- CaCu₄In (F-43m), -1.5% uniaxial deformation along [001]: r²SCAN crystallographic density Dx 7.357 g/cc, average nearest-neighbor distance ⟨dNN⟩ 2.654 Å, distance from copper to the closest atom in its first coordination shell 2.509 Å, distance from Cu to its farthest first-shell neighbor 2.558 Å, mean lateral strain ε_lat 0.519 %
- MgBi₂ (I4₁22): r²SCAN crystallographic density Dx 7.288 g/cc, average nearest-neighbor distance ⟨dNN⟩ 2.946 Å, cell parameter a 8.867 Å, unit cell dimension c 5.127 Å, ⟨dNN⟩ (Bi site, 4-fold coordination) 2.993 Å